DFT results

Calculations on V₄InAlC₂ (P6̄m2) with HSE03 yield a density of states within about 0.2 eV of the Fermi level of 0.484 states/eV per atom. With HSE06, we obtain for RbSiH₂ (C2) (-1% biaxial strain parallel to (100)) a theoretical band gap of 2.93 eV.